DFT results

| crystal | symmetry | theory | cell volume per atom [Å3/atom] |
|---|---|---|---|
| cubic PdK2Br6 | - | r²SCAN+rVV10 | 29.3 |
| CsNaRuBr6 | C2 | r²SCAN+rVV10 | 36.8 |
| AuPdSc2 | P4/mmm | r²SCAN | 18.6 |
| Ru6MnV5 | Cmmm | r²SCAN | 13.4 |
| LiCr2P3O12 | Cc | r²SCAN+U | 11.6 |
| BaAl2Br8 | P2/c | r²SCAN+rVV10 | 34.8 |
| GaZnSr2 | Fm-3m | r²SCAN | 29.2 |
| Pd4SiP | Pnma | r²SCAN | 14.3 |